the reaction Ru(Me-amd)2(CO)2* → Ru(CH3NC(CH3)NCH2)(Me-amd)(CO)2* + H* on Ru(10-15) precovered with 5.9 CH3 per nm² (1.69 nm² cell, Me-amd: N,N'-dimethylacetamidinate) was studied in RPBE//rev-vdW-DF2 (remark: the layer rearranges into a higher form than its reference, and a lower one may exist; the search may have missed a lower arrangement of the layer), where its energy of the transition state relative to the gas-phase reactant equals 4.34 eV and its energy of the transition state less that on the clean surface, both relative to the gas equals 5.30 eV.
Within optB88-vdW//rev-vdW-DF2, the reaction CH3OH* → CH3* + OH* on Ir(211) precovered with 1.6 hfac per nm² (1.82 nm² cell, hfac: hexafluoroacetylacetonate) (remark: the same calculation in rev-vdW-DF2 missed its lab check on clean surfaces' barriers; any barrier to entering the layer is left out) is found to have an energy of the transition state relative to the gas-phase reactant of 0.11 eV.
Within r2SCAN+rVV10//rev-vdW-DF2, the reaction Zn(C2H5)2* → Zn(C2H5)* + C2H5* on Mo(110) precovered with 3.6 C2H5 per nm² (1.12 nm² cell) (remark: the same calculation in rev-vdW-DF2 missed its lab check on clean surfaces' barriers; the layer rearranges into a higher form than its reference, and a lower one may exist) is found to have an energy of the transition state relative to the gas-phase reactant of -1.64 eV and an energy of the transition state less that on the clean surface, both relative to the gas of 0.29 eV.
Within optB88-vdW//rev-vdW-DF2, the step N2H4* → NH2NH* + H* on hfac-precovered Rh(111) (1.3 hfac/nm²) (1.57 nm² cell, hfac: hexafluoroacetylacetonate) (remark: the same calculation in rev-vdW-DF2 missed its lab check on clean surfaces' barriers; any barrier to entering the layer is left out) is found to have an energy of the transition state relative to the gas-phase reactant of -1.05 eV.